Benchmark for YB12 (Fm-3m)

### Lattice thermal conductivity at 300 K
| source | value | notes |
|---|---|---|
| DFT-r2SCAN | 30 W/(m K) | calculated |
| experiment | 27.2 W/(m K) | thermal conductivity, 293 K |

### Density
| source | value | notes |
|---|---|---|
| DFT-r2SCAN | 3.46 g/cm³ | calculated |
| r2SCAN+rVV10 | 3.46 g/cm³ | calculated |
| DFT-PBEsol | 3.502 g/cm³ | calculated |
| DFT-PBE | 3.45 g/cm³ | calculated |
| experiment | 3.43 g/cm³ | X-ray density |
| experiment | 3.44 g/cm³ | cubic, theoretical density |
| experiment | 3.444 g/cm³ | UB12 type |